Relaxed structures from a DFT study of interstitial N next to interstitial N in AlN (P63mc)

They can include metastable forms, forms that only their symmetry keeps from distorting, and reference structures, such as a clean host or a free molecule. Many lattices were held, and may come from another functional. Learned potentials proposed many of the starting structures, and made any amorphous part.

A supercell with the defect (36 Al and 38 N atoms), relaxed in r2SCAN:
74
Lattice="-7.7678 -2.6908 -4.9789 7.7678 2.6908 -4.9789 4.6607 -8.0725 4.9789" pbc="T T T"
N -1.608 -0.837 -8.074
N 1.537 -0.89 -8.042
Al -0.07 -1.627 -7.401
N -1.551 -4.488 -5.555
N 4.679 -4.472 -5.563
N -3.095 -1.807 -5.571
N 3.1 -1.774 -5.57
N 4.664 0.897 -5.58
N 1.567 -4.422 -5.478
N 0 -1.751 -5.517
Al 1.56 -6.266 -5.001
Al 4.681 -6.263 -4.979
Al -3.102 -3.592 -4.978
Al -1.558 -0.896 -4.95
Al 4.665 -0.895 -4.977
Al 6.215 1.783 -4.975
Al -0.034 -3.552 -4.945
Al 3.161 -3.554 -4.943
Al 1.556 -0.885 -4.948
N 7.73 -6.385 -3.096
N -1.574 -6.282 -3.105
N 1.527 -6.277 -3.104
N 4.659 -6.267 -3.086
N -4.654 -6.211 -3.065
N -3.088 -3.581 -3.091
N -0.011 -3.602 -3.077
N 3.124 -3.571 -3.073
N 6.211 -3.617 -3.054
N -1.512 -0.965 -3.06
N 1.555 -0.912 -3.058
N 4.657 -0.901 -3.076
N 7.662 -0.645 -2.941
Al -0.039 -7.225 -2.582
Al 1.553 -4.475 -2.553
Al -3.116 -7.168 -2.477
Al 6.183 -7.196 -2.481
Al 3.095 -7.146 -2.54
Al 7.692 -4.647 -2.464
Al -1.555 -4.494 -2.485
Al 4.649 -4.483 -2.481
Al -4.634 -4.411 -2.489
Al -3.094 -1.809 -2.493
Al 0.022 -1.843 -2.458
Al 3.113 -1.788 -2.47
Al 6.221 -1.768 -2.466
Al 4.658 0.895 -2.496
Al 9.272 -1.306 -2.283
N -0.065 -7.334 -0.742
N 3.139 -7.208 -0.656
N 1.644 -4.473 -0.698
N -1.579 -9.908 -0.6
N 6.203 -7.173 -0.588
N -1.584 -4.476 -0.608
N 4.667 -4.488 -0.581
N 7.775 -4.494 -0.594
N 10.893 -4.478 -0.57
N -0.004 -1.822 -0.568
N 3.11 -1.788 -0.574
Al 1.504 -6.447 -0.243
Al -0.021 -9.039 -0.024
Al -1.476 -6.277 -0.008
Al 4.647 -6.28 -0.005
Al 7.77 -6.304 -0.015
Al 3.121 -3.582 -0.002
Al 6.211 -3.586 -0.01
Al 1.535 -0.922 0.013
Al -0.016 -3.614 0.094
N 0.441 -5.314 0.801
N 1.626 -6.835 1.796
N 1.117 -5.541 1.831
N 4.661 -6.279 1.9
N 7.76 -6.327 1.853
Al 3.229 -7.288 2.547
Al 6.22 -7.19 2.487

A supercell with the defect (36 Al and 38 N atoms), relaxed in HSE06:
74
Lattice="-7.7678 -2.6908 -4.9789 7.7678 2.6908 -4.9789 4.6607 -8.0725 4.9789" pbc="T T T"
N -1.608 -0.836 -8.074
N 1.537 -0.891 -8.043
Al -0.071 -1.626 -7.401
N -1.551 -4.489 -5.556
N 4.677 -4.474 -5.565
N -3.095 -1.807 -5.571
N 3.101 -1.774 -5.572
N 4.664 0.895 -5.579
N 1.566 -4.422 -5.477
N -0.001 -1.75 -5.517
Al 1.559 -6.266 -5
Al 4.68 -6.265 -4.979
Al -3.101 -3.593 -4.98
Al 4.666 -0.897 -4.977
Al 6.216 1.782 -4.975
Al -0.035 -3.551 -4.944
Al 3.161 -3.554 -4.944
Al -1.56 -0.893 -4.95
Al 1.556 -0.886 -4.949
N 7.731 -6.389 -3.097
N -1.574 -6.282 -3.105
N 1.527 -6.276 -3.103
N 4.66 -6.267 -3.086
N -4.652 -6.21 -3.067
N -3.085 -3.581 -3.091
N -0.011 -3.601 -3.077
N 3.127 -3.569 -3.076
N 6.214 -3.619 -3.055
N -1.513 -0.962 -3.059
N 1.556 -0.912 -3.059
N 4.658 -0.901 -3.076
N 7.664 -0.644 -2.942
Al -0.039 -7.225 -2.584
Al 1.556 -4.471 -2.552
Al -3.117 -7.167 -2.48
Al 6.183 -7.198 -2.482
Al 3.095 -7.145 -2.541
Al 7.687 -4.657 -2.462
Al -1.553 -4.495 -2.484
Al 4.65 -4.483 -2.481
Al -4.631 -4.41 -2.492
Al -3.093 -1.81 -2.493
Al 0.022 -1.842 -2.459
Al 3.114 -1.788 -2.471
Al 6.224 -1.768 -2.469
Al 4.658 0.895 -2.496
Al 9.274 -1.297 -2.28
N -0.066 -7.331 -0.742
N 3.135 -7.206 -0.654
N 1.638 -4.476 -0.7
N -1.579 -9.908 -0.6
N 6.202 -7.174 -0.589
N -1.581 -4.48 -0.605
N 4.666 -4.489 -0.582
N 7.773 -4.496 -0.592
N 10.893 -4.479 -0.568
N -0.004 -1.823 -0.569
N 3.111 -1.788 -0.575
Al 1.499 -6.438 -0.253
Al -0.021 -9.038 -0.026
Al -1.482 -6.282 -0.011
Al 4.646 -6.28 -0.006
Al 7.77 -6.306 -0.014
Al 3.116 -3.585 -0.007
Al 6.21 -3.587 -0.011
Al 1.535 -0.923 0.011
Al -0.01 -3.618 0.092
N 0.439 -5.318 0.825
N 1.62 -6.823 1.809
N 1.129 -5.539 1.829
N 4.66 -6.279 1.9
N 7.76 -6.327 1.854
Al 3.227 -7.286 2.548
Al 6.219 -7.19 2.486

A supercell with the defect (36 Al and 38 N atoms), relaxed in PBEsol:
74
Lattice="-7.7678 -2.6908 -4.9789 7.7678 2.6908 -4.9789 4.6607 -8.0725 4.9789" pbc="T T T"
N -1.611 -0.836 -8.076
N 1.538 -0.893 -8.042
Al -0.072 -1.62 -7.397
N -1.55 -4.489 -5.559
N 4.684 -4.469 -5.56
N -3.092 -1.807 -5.571
N 3.1 -1.775 -5.571
N 4.665 0.896 -5.581
N 1.568 -4.423 -5.47
N 0 -1.75 -5.514
Al 1.56 -6.265 -5.001
Al 4.685 -6.261 -4.979
Al -3.1 -3.594 -4.981
Al 4.664 -0.895 -4.977
Al 6.216 1.783 -4.977
Al -0.036 -3.551 -4.946
Al 3.165 -3.554 -4.942
Al -1.56 -0.892 -4.949
Al 1.557 -0.885 -4.948
N 7.732 -6.388 -3.098
N -1.575 -6.281 -3.107
N 1.525 -6.277 -3.102
N 4.661 -6.267 -3.086
N -4.651 -6.214 -3.065
N -3.086 -3.58 -3.093
N -0.014 -3.601 -3.077
N 3.123 -3.571 -3.069
N 6.21 -3.619 -3.051
N -1.512 -0.96 -3.058
N 1.556 -0.912 -3.057
N 4.658 -0.903 -3.076
N 7.661 -0.641 -2.944
Al -0.04 -7.228 -2.59
Al 1.55 -4.474 -2.555
Al -3.114 -7.166 -2.476
Al 6.182 -7.197 -2.481
Al 3.095 -7.144 -2.544
Al 7.689 -4.65 -2.463
Al -1.556 -4.495 -2.485
Al 4.647 -4.484 -2.479
Al -4.632 -4.411 -2.491
Al -3.092 -1.808 -2.494
Al 0.023 -1.842 -2.459
Al 3.114 -1.788 -2.468
Al 6.226 -1.772 -2.473
Al 4.659 0.893 -2.496
Al 9.272 -1.298 -2.279
N -0.069 -7.339 -0.749
N 3.142 -7.208 -0.658
N 1.634 -4.478 -0.694
N -1.578 -9.911 -0.599
N 6.203 -7.173 -0.588
N -1.584 -4.475 -0.608
N 4.665 -4.489 -0.58
N 7.776 -4.494 -0.591
N 10.895 -4.476 -0.564
N -0.005 -1.821 -0.569
N 3.11 -1.79 -0.572
Al 1.501 -6.445 -0.256
Al -0.02 -9.041 -0.025
Al -1.467 -6.275 -0.007
Al 4.647 -6.28 -0.004
Al 7.771 -6.306 -0.017
Al 3.117 -3.586 -0.001
Al 6.211 -3.586 -0.013
Al 1.535 -0.924 0.013
Al -0.017 -3.61 0.093
N 0.421 -5.32 0.807
N 1.628 -6.828 1.796
N 1.113 -5.543 1.833
N 4.665 -6.276 1.902
N 7.762 -6.332 1.851
Al 6.222 -7.19 2.487
Al 3.233 -7.283 2.552

A supercell with the defect (36 Al and 38 N atoms), relaxed in RPBE:
74
Lattice="-7.7678 -2.6908 -4.9789 7.7678 2.6908 -4.9789 4.6607 -8.0725 4.9789" pbc="T T T"
N -1.612 -0.835 -8.077
N 1.538 -0.892 -8.043
Al -0.072 -1.617 -7.397
N -1.55 -4.489 -5.559
N 4.682 -4.469 -5.561
N -3.092 -1.807 -5.571
N 3.1 -1.774 -5.571
N 4.665 0.897 -5.581
N 1.568 -4.423 -5.469
N 0 -1.75 -5.513
Al 1.56 -6.265 -5.002
Al 4.684 -6.261 -4.979
Al -3.1 -3.594 -4.982
Al 4.664 -0.894 -4.977
Al 6.216 1.783 -4.978
Al -0.037 -3.551 -4.946
Al 3.164 -3.553 -4.942
Al -1.56 -0.892 -4.948
Al 1.557 -0.884 -4.948
N 7.731 -6.389 -3.098
N -1.575 -6.281 -3.107
N 1.524 -6.277 -3.102
N 4.66 -6.266 -3.086
N -4.65 -6.213 -3.066
N -3.086 -3.58 -3.093
N -0.014 -3.603 -3.077
N 3.122 -3.57 -3.07
N 6.206 -3.62 -3.051
N -1.509 -0.965 -3.058
N 1.557 -0.913 -3.057
N 4.658 -0.903 -3.076
N 7.659 -0.638 -2.943
Al -0.041 -7.228 -2.591
Al 1.55 -4.474 -2.557
Al -3.115 -7.166 -2.477
Al 6.181 -7.197 -2.481
Al 3.095 -7.143 -2.544
Al 7.688 -4.65 -2.465
Al -1.556 -4.495 -2.485
Al 4.645 -4.485 -2.478
Al -4.632 -4.41 -2.491
Al -3.092 -1.807 -2.495
Al 0.025 -1.844 -2.459
Al 3.114 -1.788 -2.468
Al 6.225 -1.772 -2.474
Al 4.659 0.894 -2.496
Al 9.272 -1.293 -2.277
N -0.071 -7.339 -0.749
N 3.142 -7.207 -0.657
N 1.637 -4.474 -0.697
N -1.579 -9.911 -0.599
N 6.202 -7.173 -0.588
N -1.585 -4.475 -0.608
N 4.665 -4.489 -0.579
N 7.776 -4.493 -0.592
N 10.895 -4.475 -0.564
N -0.004 -1.821 -0.569
N 3.11 -1.789 -0.572
Al 1.501 -6.445 -0.256
Al -0.02 -9.041 -0.025
Al -1.473 -6.276 -0.008
Al 4.647 -6.28 -0.004
Al 7.771 -6.305 -0.018
Al 3.118 -3.584 -0.001
Al 6.211 -3.586 -0.013
Al 1.535 -0.924 0.012
Al -0.015 -3.609 0.092
N 0.425 -5.321 0.811
N 1.633 -6.841 1.796
N 1.119 -5.546 1.842
N 4.664 -6.276 1.902
N 7.762 -6.331 1.85
Al 6.222 -7.19 2.487
Al 3.238 -7.288 2.553
